Computed values

AlLaO3 on top of GaN by r2SCAN with hybrid band edges (remark: a learned potential made the glass) -> hole barrier 0.904 eV
CuAu(101) on a rhenium trioxide-type ReO3(110) substrate by r2SCAN+rVV10 -> spacing 1.97 Å
orthorhombic VB(010) on a hexagonal Tc(10-10) substrate by r2SCAN+rVV10 -> work of separation 5.70 J/m², shortest distance across 2.05 Å, contact potential 0.68 eV
P-6m2 WC(11-20) on Pca21 ZrO2(210) by r2SCAN+rVV10 (remark: this method failed a lab check: work of separation) -> work of separation 2.26 J/m²
In(101) on a B-terminated aluminium diboride-type VB2(0001) substrate by r2SCAN+rVV10 -> work of separation 1.75 J/m², work of adhesion (at most twice the metal's surface energy) 1.03 J/m², contact angle 0 degrees, spacing 2.38 Å
I41/amd YPO4(100) on F-43m HfPdSn(110) by r2SCAN+rVV10 with HSE06 band edges -> valence offset (film less substrate) -4.59 eV, conduction offset (film less substrate) 2.70 eV
ScIr deposited on Si(111) by r2SCAN with HSE06 band edges (remark: this method failed its lab check) -> electron barrier 0.33 eV, hole barrier 0.79 eV
hexagonal MoN(10-10) on a tetragonal AgAuF4(100) substrate by r2SCAN+rVV10 (remark: this method failed a lab check: work of separation) -> work of separation 3.19 J/m²